First-principles data

Formula; Space group; System; Functional; Result
Bi8SiF6; P422; -; DFT (r2SCAN); "density 7.82 g/cc; energy relative to competing phases 66 meV atom⁻¹; E_coh 3.41 eV atom⁻¹"
CaZr2O5; P21/c; -; hybrid DFT (HSE06); formation enthalpy -3.44 eV atom⁻¹
Rb7BaHfNb7O24; R3m; -; DFT (r2SCAN); "minimum principal strain per unit electric field along the polar axis 4.6 pC/N; highest piezoelectric coupling k² for thickness-shear vibration 60.0 %; maximum e31,f 5.47 C/m²; highest thin-film figure of merit for energy harvesting (e31,f²/ε) 50.4 GPa"
Sc2TeSe2; Immm; temperature: 300; hybrid DFT (HSE06); "phonon thermal conductivity in the direction of highest conductivity at 300 K from HSE06 Boltzmann transport calculations 6.80 W/(m K); average isotopically pure lattice thermal conductivity at 300 K (BTE, HSE06) 5.86 W/(m K); proportion of heat-carrying phonon scattering due to 4-phonon interactions at 300 K (Peierls-Boltzmann equation, HSE06 hybrid functional) 16.0 %; MFP below which phonons contribute 50% of κ_lat at 300 K (HSE06, BTE) 28.3 nm; lattice thermal conductivity along the a axis at 300 K from the Boltzmann transport equation with HSE06 6.80 W/(m K); phononic thermal conductivity κ_ph parallel to the crystallographic b axis at 300 K from the BTE at the HSE06 level 6.63 W/(m K)"